formula	space group	case	theory	result
3R-calcium digermanide	-	-	GGA-PBEsol	density ρ 4.382 g/cm³; mean NN distance 2.711 Å; lattice parameter along the a axis 3.948 Å; length of lattice vector c 15.61 Å; ⟨dNN⟩ (Ge site, 3-fold coordination) 2.535 Å
NbP	P-6m2	-	PBEsol+SOC	average DOS within approximately ±0.2 eV of the Fermi level 0.292 states/eV per atom; avg. Fermi velocity vF 3.005 10⁵ m/s
PbCdSe2	R-3m	-	GGA-PBEsol	polycrystalline shear modulus in the Voigt-Reuss-Hill approximation 24.69 GPa; modulus of elasticity (Hill average) 65.45 GPa; elastic stiffness constant C11 93.96 GPa; elastic stiffness constant C12 45.82 GPa; elastic stiffness constant C13 49.00 GPa
AgAl3 intermetallic	I4/mmm	-	PET-OMat-S (machine-learned potential)	E_f 0.04 eV/atom
AlBPSb	P3m1	-	GGA-PBEsol	elastic stiffness constant C13 33.84 GPa; elastic stiffness constant C33 224.2 GPa; elastic stiffness constant C44 40.86 GPa; νH 0.238; theoretical Vickers hardness (Hv, empirical model) 8.747 GPa; polycrystalline longitudinal elastic wave velocity vl 6.415 km s⁻¹
rock-salt scandium nitride	-	+2.25% (001) biaxial strain, out-of-plane dimension fixed	GGA-PBEsol	average DOS within approximately ±0.2 eV of the Fermi level 0.025 states/eV per atom; energy difference ΔE with respect to the unstrained lattice 17.27 meV/atom; mean in-plane stress (negative in compression) 10.37 GPa
NbTiMo2 intermetallic	Cmmm	-	r²SCAN	atomic volume 16.2 Å³/atom
HfSiC2	P3m1	biaxial ε∥ = +0.8%, (0001) plane	SevenNet-l3i5+D3(BJ) (machine-learned potential)	atomic volume 13.4 Å³/atom